Simulation summary

r2SCAN predicts that Ba2MgO2Cl2 (I4/mmm) has a calculated band-gap energy of 3.8 eV.
HSE06 gives Sc2IrO6 (P42/mnm) a calculated band-gap energy of 1.5 eV.
r2SCAN+rVV10 gives the (102) facet of monoclinic Bi3Mn2SbSeS7 (P21/m) a surface energy of 0.5 J/m².
r2SCAN+rVV10 gives the (100) surface of SnS2 (I-42d) a surface energy of 0.3 J/m².
r2SCAN+U+rVV10 gives orthorhombic MoB2O6 (Pmn21) a ρ of 3.46 g/cm³ and a formation energy ΔEcp relative to the most competing phases of 43 meV/atom.
r2SCAN gives trigonal Mg7Nb18O36 (P-3m1) a ρ of 5.68 g/cm³, a formation energy ΔEcp relative to the most competing phases of 102 meV/atom, an atomization energy per atom of 6.43 eV/atom and a density of states at the Fermi level of 0.11 per eV per atom.
HSE06 predicts that Ca3Al2Hf2SiO12 (I41/acd) has a calculated band-gap energy of 6.3 eV.
r2SCAN+rVV10 gives trigonal Cs2RbPd3In5 (P-3m1) a volume of 38 Å³ per atom.
r2SCAN gives ScIn5GaAl5O18 (Cm) a ρ of 5.22 g/cm³, a formation energy ΔEcp relative to the most competing phases of 34 meV/atom and an atomization energy per atom of 5.54 eV/atom.
In the lab, Ni2MnGa (Fm-3m) shows an ordered moment of 2.74 μB (L2_1, for Mn, extrapolated to 0 K, polarised neutron scattering) and a saturation magnetisation of 0.603 T (Heusler, 290 K). r2SCAN gives austenitic Ni2MnGa a largest site-resolved magnetic moment of 3.65 μB, a magnetization of 1.15 T, a magnitude of the spin polarisation P at the Fermi energy of 57 % and an energy by which FM order is favored over the best competing order of 40 meV per magnetic atom.
r2SCAN predicts that MgPt3ZnB (P213) has a heat of formation of -0.6 eV/atom.
PBEsol gives rhombohedral Ca3La2Co6 (R-3m) a shear elastic modulus of 21 GPa and a Young's modulus of elasticity of 56 GPa.